DFT (r2SCAN) gives InGaZnO4:Ce (R3m, 25% substitution on the Ga site, [Ce] = 3.1×10²¹ cm⁻³) (crystal with separate Ga and Zn layers, periodically repeated neutral dopants, lattice parameters fixed at the undoped r2SCAN values) (remark: not checked against measurements) a mean stress-free linear lattice strain of 1.910 %, a relative c-axis expansion expected on cell optimization of 1.329 %, a linear strain transverse to c on releasing the cell constraint of 2.201 %, a doping-induced linear strain coefficient β (ε = βN) of 6.23 Å³ and a theoretical energy gap change attributable purely to doping-induced lattice strain of -0.206 eV. DFT (r2SCAN) predicts that Ga-doped SiGe (F-43m, 3.7×10²⁰ cm⁻³, 1.56% of Ge sites substituted) (ordered alloy supercell, periodic charge-neutral doping, pristine r2SCAN lattice constants) (remark: not checked against measurements) has a mean stress-free linear lattice strain of 0.007 %, a doping-induced linear strain coefficient β (ε = βN) of 0.19 Å³ and a theoretical energy gap change attributable purely to doping-induced lattice strain of 0.000 eV. DFT (r2SCAN) predicts that Si-doped InGaZnO4 (R3m, 6.25% of Ga sites, 7.7×10²⁰ cm⁻³) (crystal with separate Ga and Zn layers, periodically repeated neutral dopants, lattice parameters fixed at the undoped r2SCAN values) (remark: not checked against measurements) has a mean stress-free linear lattice strain of -0.040 %, a relative c-axis expansion expected on cell optimization of -0.123 %, a linear strain transverse to c on releasing the cell constraint of 0.001 %, a doping-induced linear strain coefficient β (ε = βN) of -0.53 Å³ and a theoretical energy gap change attributable purely to doping-induced lattice strain of 0.007 eV. DFT (r2SCAN) predicts that Si3Ge:Bi (P-4m2, 12.5% of Ge sites, [Bi] = 1.5×10²¹ cm⁻³) (ordered alloy supercell, periodic charge-neutral doping, pristine r2SCAN lattice constants) (remark: not checked against measurements; rough, as the carriers share unlike valleys) has a mean stress-free linear lattice strain of 0.612 %, a relative c-axis expansion expected on cell optimization of 0.764 %, a linear strain transverse to c on releasing the cell constraint of 0.536 %, a doping-induced linear strain coefficient β (ε = βN) of 4.06 Å³ and a theoretical energy gap change attributable purely to doping-induced lattice strain of 0.029 eV. r2SCAN+rVV10 gives 2H-MoSe2 (P63/mmc) with Cl on 6.25% of the Se sites (2.0×10²¹ cm⁻³) (bulk layered crystal, periodic array of neutral dopants, at the undoped r2SCAN+rVV10 lattice) (remark: not checked against measurements; rough, as the carriers share unlike valleys) a mean stress-free linear lattice strain of -0.139 %, a relative c-axis expansion expected on cell optimization of -0.344 %, a linear strain transverse to c on releasing the cell constraint of -0.036 %, a doping-induced linear strain coefficient β (ε = βN) of -0.69 Å³ and a theoretical energy gap change attributable purely to doping-induced lattice strain of -0.017 eV. DFT (r2SCAN) predicts that 3C-SiC (F-43m) with In on 6.25% of the Si sites (3.0×10²¹ cm⁻³) (periodic array of neutral dopants, at the undoped r2SCAN lattice) (remark: not checked against measurements) has a mean stress-free linear lattice strain of 1.052 %, a doping-induced linear strain coefficient β (ε = βN) of 3.48 Å³ and a theoretical energy gap change attributable purely to doping-induced lattice strain of 0.020 eV. DFT (r2SCAN) predicts that 1.85 at.% As-substituted Ge (Fd-3m, impurity density 8.1×10²⁰ cm⁻³) (neutral dopants in a periodic supercell, undoped r2SCAN lattice parameters) (remark: rough, as the carriers share unlike valleys) has a mean stress-free linear lattice strain of 0.208 % and a doping-induced linear strain coefficient β (ε = βN) of 2.57 Å³. DFT (r2SCAN) gives C-doped SiGe (F-43m, 2.2×10²⁰ cm⁻³, 0.926% of Ge sites substituted) (ordered alloy supercell, periodic charge-neutral doping, pristine r2SCAN lattice constants) (remark: not checked against measurements) a mean stress-free linear lattice strain of -0.206 %, a doping-induced linear strain coefficient β (ε = βN) of -9.49 Å³ and a theoretical energy gap change attributable purely to doping-induced lattice strain of -0.010 eV. DFT (r2SCAN) predicts that SiGe (F-43m) with In on 1.56% of the Ge sites (3.7×10²⁰ cm⁻³) (ordered alloy, periodic array of neutral dopants, at the undoped r2SCAN lattice) (remark: not checked against measurements) has a mean stress-free linear lattice strain of 0.132 %, a doping-induced linear strain coefficient β (ε = βN) of 3.60 Å³ and a theoretical energy gap change attributable purely to doping-induced lattice strain of 0.006 eV. DFT (r2SCAN) gives 1.85 at.% As-substituted Si (Fd-3m, impurity density 9.2×10²⁰ cm⁻³) (neutral dopants in a periodic supercell, undoped r2SCAN lattice parameters) a mean stress-free linear lattice strain of 0.003 % and a doping-induced linear strain coefficient β (ε = βN) of 0.03 Å³. DFT (r2SCAN) gives heavily gallium-doped 3C-SiC (F-43m, doping concentration 3.0×10²¹ cm⁻³, 6.25% Si-site substitution) (neutral dopants in a periodic supercell, undoped r2SCAN lattice parameters) (remark: not checked against measurements) a mean stress-free linear lattice strain of 0.421 %, a doping-induced linear strain coefficient β (ε = βN) of 1.39 Å³ and a theoretical energy gap change attributable purely to doping-induced lattice strain of 0.008 eV. r2SCAN+rVV10 predicts that 2H-phase MoS2 (P63/mmc) with 6.25% substitution of N for S (dopant density 2.3×10²¹ cm⁻³) (layered bulk crystal, periodically repeated neutral dopants, lattice parameters fixed at the undoped r2SCAN+rVV10 values) (remark: not checked against measurements) has a mean stress-free linear lattice strain of -0.413 %, a relative c-axis expansion expected on cell optimization of -0.371 %, a linear strain transverse to c on releasing the cell constraint of -0.433 %, a doping-induced linear strain coefficient β (ε = βN) of -1.79 Å³ and a theoretical energy gap change attributable purely to doping-induced lattice strain of -0.012 eV. DFT (r2SCAN) gives SnO2 (P42/mnm) heavily doped with Si to 1.7×10²¹ cm⁻³ (6.25% substitution of Sn) (neutral dopants in a periodic supercell, undoped r2SCAN lattice parameters) (remark: not checked against measurements) a mean stress-free linear lattice strain of -0.783 %, a relative c-axis expansion expected on cell optimization of -0.991 %, a linear strain transverse to c on releasing the cell constraint of -0.679 %, a doping-induced linear strain coefficient β (ε = βN) of -4.54 Å³ and a theoretical energy gap change attributable purely to doping-induced lattice strain of 0.281 eV. DFT (r2SCAN) predicts that heavily boron-doped 3C-SiC (F-43m, doping concentration 3.0×10²¹ cm⁻³, 6.25% Si-site substitution) (neutral dopants in a periodic supercell, undoped r2SCAN lattice parameters) (remark: not checked against measurements) has a mean stress-free linear lattice strain of -0.634 %, a doping-induced linear strain coefficient β (ε = βN) of -2.10 Å³ and a theoretical energy gap change attributable purely to doping-induced lattice strain of -0.012 eV. DFT (r2SCAN) predicts that 3C-SiC (F-43m) with P on 3.12% of the C sites (1.5×10²¹ cm⁻³) (periodic array of neutral dopants, at the undoped r2SCAN lattice) (remark: not checked against measurements) has a mean stress-free linear lattice strain of 0.587 %, a doping-induced linear strain coefficient β (ε = βN) of 3.88 Å³ and a theoretical energy gap change attributable purely to doping-induced lattice strain of 0.011 eV. DFT (r2SCAN) gives ZnO (hexagonal, P63mc) with 6.25% S occupancy on the O site (2.6×10²¹ cm⁻³) (neutral dopants in a periodic supercell, undoped r2SCAN lattice parameters) (remark: not checked against measurements) a mean stress-free linear lattice strain of 1.090 %, a relative c-axis expansion expected on cell optimization of 1.250 %, a linear strain transverse to c on releasing the cell constraint of 1.010 %, a doping-induced linear strain coefficient β (ε = βN) of 4.12 Å³ and a theoretical energy gap change attributable purely to doping-induced lattice strain of -0.052 eV.